DFT results

Compound  Symmetry  Case  Theory  Remark  Result
Rb4Mg2SnSi  Amm2  -  GW (G₀W₀@r2SCAN)  -  calculated band gap 0.63 eV
Ni6CoSi7  P4/mmm, No. 123  -1.5% equibiaxial strain in (100), other strain components zero  r2SCAN+rVV10  -  average DOS within approximately ±0.4 eV of the Fermi level 0.310 states/eV per atom
FeCoSi  P63/mmc  -  DFT (PBEsol)  -  B0 219 GPa
W2Ir3Co3  P-6m2  -  MS2  -  average DOS within approximately ±0.2 eV of the Fermi level 0.412 states/eV per atom; spin polarisation near the Fermi level 9.16 %; largest single-site spin moment (m_max) 1.368 Bohr magnetons
C6H7BrO3  P1, No. 1  -  rVV10  without LO-TO splitting  highest-frequency Γ mode without LO–TO splitting 3111 1/cm
CsLi3S2  P-4m2  -  DFT (PBEsol)  -  average volume per atom 23.2 Å³ per atom
Cd4Pd2GaAl  P-6m2, No. 187  (0001) plane strained biaxially by +1.2%  DFT (PBEsol)  doubtful  energy relative to the unstrained structure 2.935 meV per atom
h-ditungsten trinitride  -  -  r2SCAN+D3(BJ)-ATM+SOC  -  average DOS within approximately ±0.2 eV of the Fermi level 0.367 states/eV per atom
MnAu5  Pmmn, No. 59  (100) plane strained biaxially by -2.4%  DFT (PBEsol)  -  calculated band gap 0.00 eV
Au4Cu3Hg  I4/mmm, No. 139  using the Au4Cu3Zn cell parameters  MACE-MPA-0 (machine-learned potential)  -  isotropic shear modulus μ (Hill approximation) 24.61 GPa; modulus of elasticity (Hill average) 70.40 GPa; stiffness matrix element C11 212.2 GPa; stiffness matrix element C12 122.0 GPa; stiffness matrix element C13 172.2 GPa; stiffness matrix element C33 187.1 GPa
alpha-Bi2SeO5  Aem2, No. 39  +5.4% shear, axes [001] and [100]  r2SCAN+D3(BJ)  doubtful  electron effective mass 0.69 m_0
InRuNi2C  P4/mmm, No. 123  -  DFT (PBEsol)  without LO-TO splitting  highest-frequency Γ mode without LO–TO splitting 551 1/cm